Computed values

orthorhombic BaCu2O3 (space group Cmmm) by HSE06 hybrid DFT (remark: with a line 92% as strong at 535 cm⁻¹) => HSE06-calculated position of the strongest infrared absorption line 441 1/cm